SnSi5C6 in P3m1 was studied in HSE06@PBE, where its calculated band-gap energy equals 1.74 eV. CoS in P63/mmc (at 7.5 GPa) was studied in TPSS, where its calculated band-gap energy equals 0.00 eV. Within r²SCAN, a 2D sheet of vanadium disulfide (biaxially strained in plane by +2%) is found to have a calculated band-gap energy of 0.38 eV. Within HSE06@PBE, zirconium tetrabromide in No. 13 (lattice parameters set to ZrCl4 values) is found to have a calculated band-gap energy of 3.58 eV.